[DD-PBE0 on HSE06 geometries] c-boron nitride, defect pair of oxygen substituting for nitrogen and carbon substituting for boron, charge +1, spin 1/2, about C3v symmetry, nucleus: B with 4 N at 1.55 to 1.60 Å, 2.57 Å from the atom with the most spin, mean of 6 alike: isotropic ¹¹B hyperfine coupling a = 5.73 MHz, axial ¹¹B hyperfine coupling b (A∥ = a + 2b) = 1.39 MHz, quadrupole coupling eQVzz/h of ¹¹B = 0.59 MHz, net spin on the atom (in its Voronoi cell) = 0.008 electrons